Q: What does DD-PBE0 on HSE06 geometries give for Lu on Hf's site next to Sn on Hf's site in monoclinic HfO2 (P21/c) (charge 0, spin 1/2, about C1 symmetry, nucleus: O with 3 Hf at 2.15 to 2.21 Å and 1 O at 2.24 Å, with the most spin)?
A: The isotropic ¹⁷O HFCC is -54.0 MHz, the axial component of the ¹⁷O hyperfine tensor, (A∥ − A_iso)/2 is -90.5 MHz, the electric quadrupole interaction constant eQV_zz/h of O-17 is -9.30 MHz and the ∫(ρ↑ − ρ↓) dV over the atom's Voronoi cell is 0.563 electrons.

Q: What does DD-PBE0 on HSE06 geometries give for the Si_Al-O_i associate in alpha-aluminium oxide (charge 0, spin 1/2, about C1 symmetry, nucleus: O with 4 Al at 1.86 to 1.98 Å, 4.04 Å from the atom with the most spin) (remark: this charge is never the stable one)?
A: The isotropic ¹⁷O HFCC is -19.2 MHz, the axial component of the ¹⁷O hyperfine tensor, (A∥ − A_iso)/2 is -4.92 MHz, the electric quadrupole interaction constant eQV_zz/h of O-17 is 2.16 MHz and the ∫(ρ↑ − ρ↓) dV over the atom's Voronoi cell is 0.026 electrons.

Task: estimate the DFT-HSE06 result for Ti_Zr in baddeleyite (zirconium oxide) (charge -1, spin 1/2, about C1 symmetry, nucleus: O with 2 Zr at 2.01 to 2.12 Å and 1 Ti at 2.05 Å, 2.05 Å from the atom with the most spin).
Answer: isotropic ¹⁷O HFCC 4.42 MHz, axial component of the ¹⁷O hyperfine tensor, (A∥ − A_iso)/2 -1.96 MHz, electric quadrupole interaction constant eQV_zz/h of O-17 0.81 MHz, quadrupolar asymmetry parameter ηQ 0.69, ∫(ρ↑ − ρ↓) dV over the atom's Voronoi cell 0.016 electrons and local s-channel spin population (PAW-sphere projection) -0.001 electrons